Computed values

Q: What does TPSS give for Hf2IrRhCo2Ga2 (space group P-4m2, No. 115) (remark: doubtful: it includes the strain energy of another functional's geometry)?
A: The E_f is -0.69 eV/atom.

Task: estimate the r2SCAN meta-GGA result for Mn3TeO8 (space group P2, No. 3).
Answer: electronic DOS in a window of about ±0.4 eV centered on the Fermi energy 0.201 states/eV per atom, degree of spin polarisation around EF 99.59 % and maximum local spin moment 3.652 Bohr magnetons

Q: What does r²SCANh give for TlICl6 (space group R-3m, No. 166)?
A: The theoretical minimum direct energy gap is 2.933 eV.

Q: What does HSE06+D3(BJ) give for C24H16S2 (space group P2_1, No. 4) (1 GPa) (remark: doubtful: the cell isn't fully relaxed)?
A: The lowest ω_opt(Γ) (< 0 if imaginary) is -67.75 1/cm.

Q: What does DFT (PBEsol) give for silver tetrathioarsenate (space group Pmn2_1, No. 31) (under biaxial strain of +2% in the (100) plane, other dimensions fixed)?
A: The ΔE vs. the undeformed cell is 7.126 meV per atom and the avg. in-plane stress (+ = tension) is 2.611 GPa.

Q: What does r2SCAN meta-GGA give for Sr2AuZn (space group P2_1/m, No. 11) (+1.5% (001) biaxial strain)?
A: The electronic DOS in a window of about ±0.2 eV centered on the Fermi energy is 0.696 states/eV per atom, the ΔE vs. the undeformed cell is 1.646 meV per atom and the avg. in-plane stress (+ = tension) is 0.558 GPa.

Task: estimate the r2SCAN meta-GGA result for Sn2Ti2S3Te5 (space group P3m1).
Answer: theoretical VBM–CBM gap 0.00 eV

Task: estimate the r2SCAN meta-GGA result for TaV2P3 (space group Immm, No. 71) (3 GPa).
Answer: a 3.413 angstrom, lattice parameter b 4.843 angstrom, lattice parameter c 10.48 angstrom, density ρ 7.204 g cm⁻³, mean nearest-neighbour distance 2.361 angstrom and mean distance between the vanadium site and the 6 closest atoms 2.412 angstrom